formula; space group; system; theory; remark; result
Li4HI3; Pm-3m, No. 221; -; vdW-DF-cx; -; "S-wave velocity of the polycrystalline material 2.174 km/s; Θ_D (elastic) 246.1 K"
LiGaAs; P6_3/mmc, No. 194; -; GGA-PBEsol; -; E_f -0.33 eV per atom
LiMgN; F-43m, No. 216; -; GGA-PBEsol; without LO-TO splitting; highest-frequency Γ mode without LO–TO splitting 494 cm-1
AlB2-type VB2; P6/mmm; +6.75% shear strain between [0001] and [11-20]; GGA-PBEsol; -; "avg. NN distance r_NN 1.885 Å; shortest V–X distance (X in the first shell) 2.213 Å; d_max from V to its first coordination shell 2.345 Å"
NbIr; Pmma, No. 51; on the lattice of WIr; PW91; -; electronic density of states near the Fermi level (within about 0.2 eV) 0.901 states/eV per atom
GaBP2; P-4m2, No. 115; +1% biaxial strain in the (001) plane; PBEsol on HSE06 bands with spin–orbit coupling; -; "300 K hole mobility μ_p, avg. over crystal directions 623.9 cm2/V·s; μ_h (strain-plane average, 300 K) 583.1 cm2/V·s"
3C-GeC; -; -; PET-OMAD-S (machine-learned potential); -; "S-wave velocity of the polycrystalline material 4.896 km/s; Θ_D (elastic) 704.0 K"
Na2BrCl; P4/mmm, No. 123; -; rSCAN; -; volume per atom 24.1 Å3/atom